DFT results

Calculations on an Ge-for-Ga substitution at a Ga dangling bond with three N back-bonds near the interface of Si3N4 on polar Al0.25Ga0.75N surfaces (0.6 Å into the Al0.25Ga0.75N from interface 1, the metal face, (0001), of Al0.25Ga0.75N against Si3N4) with r²SCAN (remark: one site in one model; not checked against measurements) yield a passivation reaction energy (negative if exothermic) exchanging atoms with Ge and α-Ga (Fermi level at mid-gap of Al0.25Ga0.75N) of 0.82 eV.
With HISS, we obtain for a Ga dangling bond (backed by three N) with Ge in place of the Ga near the interface of SiO2 on the polar faces of Al0.25Ga0.75N (0.5 Å into the Al0.25Ga0.75N from interface 1, the metal face, (0001), of Al0.25Ga0.75N against SiO2) (remark: one site in one model; the defect moves or rebonds away from this site; a hybrid's energy for a metal is a doubtful reference; not checked against measurements) a passivation reaction energy (negative if exothermic) exchanging atoms with Ge and α-Ga (Fermi level at mid-gap of Al0.25Ga0.75N) of 1.08 eV.